Calculated properties

Formula	Symmetry	System	Functional	Remark	Result	experiment
indium gallium aluminum arsenide In2Ga2AlAs5	R3m	-	DFT-PBEsol	-	elastic constant C44 29.32 GPa; Poisson's ratio (Hill average) 0.280; Vickers hardness (empirical estimate) 4.891 GPa; longitudinal speed of sound in a polycrystal 4.544 km/s; transverse speed of sound in a polycrystal 2.512 km/s; elastic Debye temperature 285.2 K	-
BaPbO3	Imma	N substituting for O (4-fold site), 8.33% N	RPBE	doubtful: the moment doesn't fit the electron count, so bands are partly filled on this k-mesh	net spin moment of the cell 1.208 μB; largest spin moment on one atom 0.869 μB	-
C54-TiSi2	-	(100) face, 4.8 Å thick film	DFT-PBEsol	-	work function 3.95 eV	TiSi2 (Fddd): work function = 3.95 eV
In3PAsSb	Imm2	(010) face, 8.9 Å thick film	PBE+D3(BJ)	-	electron affinity 4.05 eV	-
sodium platinum hydride Na2PtH6	Fm-3m	-	SCAN	doubtful: it includes the strain energy of another functional's geometry	formation energy -0.50 eV/atom	-
As2Se3	R-3m	-	LDA (VWN)	doubtful: the gap is so narrow that the bands may be crossed or inverted	theoretical smallest direct gap 0.083 eV	As2Se3 (phase not stated): smallest direct gap = 2.2 eV (single crystal, optical absorption and photoconduction)
gallium antimonide GaSb	I-4m2	-	DFT-PBEsol	-	density of states within about 0.2 eV of the Fermi level 0.377 states/eV per atom; mean Fermi velocity 12.36 10⁵ m/s	-
α-GeTe	R3m	(11-20) surface, 6.2 Å film	DFT-PBEsol	-	surface energy 0.45 J/m2	-